DFT results

compound	case	method	remark	core-level In 3d binding-energy shift (relative to its element's mean in the defect-free film) [eV]
InGaZnO4 (amorphous, low density, 4.75 g/cm³)	In atom (with a share of the trapped electrons; neighbours O at 2.15, 2.17, 2.19 and 2.58 Å; nearest metal Ga at 2.65 Å; 1.97 Å from the defect) at an O vacancy holding one H (charge -1; as H on metal; the missing O was bonded to 2 In and 1 Ga; nearest metals Ga at 1.9 Å, In at 2.0 Å, In at 2.2 Å, Zn at 3.3 Å and Zn at 3.4 Å)	LAK ΔSCF on r²SCAN geometries	not checked against measurements; a learned potential made the glass; the structure isn't a minimum in HSE06; metals trap two of the electrons, and in HSE06 such forms are almost never as stable as charge +1; without the cell's charged background, about 0.2 eV higher per unit of positive charge	0.11